First-principles data

[r2SCAN] ScTaC2 [R-3m, rhombohedral]: atomic volume = 12 Å³/atom
[rev-vdW-DF2] Bi2AsS2 [C2/m]: atomic volume = 26 Å³/atom
[r²SCAN+rVV10] zinc hexathiohypodiphosphate [R-3, rhombohedral], (0001) face: IP = 6.3 eV
[r2SCAN] VPd6Au [Fm-3m, cubic]: largest atomic magnetic moment = 2.15 μB, μ0M = 0.17 T, abs(P(EF)) = 46 %, energy of the lowest non-ferromagnetic order relative to the ferromagnetic state = 60 meV per magnetic atom
[r²SCAN+rVV10] SrSn3 [R-3m]: shear modulus = 17 GPa, Young's modulus = 45 GPa
[HSE06] CsCuSe4 [P212121]: calculated band gap = 1.9 eV
[r2SCAN] GdHgSn2 [P4/mmm, tetragonal]: atomic volume = 25 Å³/atom
[r2SCAN] Th5AsSe4 [Immm, orthorhombic], (010) face: specific surface energy = 0.7 J/m²
[DD-r²SCANH with spin-orbit coupling] TlCu7Ga8O16 [P1, triclinic]: calculated band gap = 2.6 eV
[r²SCAN+rVV10, against HSE06's band edges] Ba5P2O2 [Ima2, orthorhombic], N_O center: deepest defect level measured from the nearest band edge = 0.61 eV, donor level below the CBM = 1.39 eV, acceptor level above the VBM = 0.61 eV, classical capture barrier = 0.38 eV, acceptor-related emission peak energy = 0.82 eV
[r²SCAN+U] ZnMoO2 [R-3m]: magnetic moment per atom = 0.0 μB per atom
[r2SCAN] W2Al [P42/mnm], (101) surface: specific surface energy = 2.9 J/m²
[r2SCAN] face-centered cubic neodymium: mass density = 6.75 g/cc, energy relative to competing phases = 12 meV/atom, density of states at the Fermi energy = 1.32 per eV per atom [experiment: Nd (P63/mmc): density 6.96 g/cm³ (288 to 293 K)]
[r2SCAN] Fe8RuSe15 [R3, rhombohedral]: shear modulus = 97 GPa, Young's modulus = 231 GPa
[r2SCAN] Hf3B4 [Immm, orthorhombic]: shear modulus = 203 GPa, Young's modulus = 468 GPa
[r²SCAN+rVV10] Li2GeVO5 [P4/nmm, tetragonal]: formation energy from the elements = -2.3 eV/atom